DFT results

* SrMnWO6 (space group P21/m): r2SCAN+U enthalpy of formation -2.37 eV atom⁻¹